First-principles data

magnesium telluride (MgTe) (Fm-3m), relaxed from P3221; r2SCAN+D3(BJ)-ATM; formation enthalpy: -1.00 eV/atom [experiment: MgTe (phase not stated): formation enthalpy = -50 kcal/mol (298 K)]
Si3CGe2 (Cm); DFT (PBEsol); formation enthalpy: 0.27 eV/atom
intermetallic CoRhPt2Cu2 (Pmm2); PET-OMat-S (machine-learned potential); formation enthalpy: -0.02 eV/atom
intermetallic Ag3Ga4 (Amm2); DFT (PBEsol); formation enthalpy: 0.02 eV/atom
Ta4CBr (P4mm); DFT-LDA (remark: doubtful: it includes the strain energy of another functional's geometry); formation enthalpy: -0.09 eV/atom
ordered PbSe0.2Te0.8 (C2/m); PET-OMat-S (machine-learned potential); formation enthalpy: -0.44 eV/atom
NaBa4Sb3O (I4/mcm); DFT (PBEsol); formation enthalpy: -1.45 eV/atom
TaVCN (R3m); rVV10 (remark: doubtful: it includes the strain energy of another functional's geometry); formation enthalpy: -0.73 eV/atom